CoNiB [Ima2], (010) surface, 7.4 Å film | GGA-PBEsol | γ_surf 3.26 J m⁻²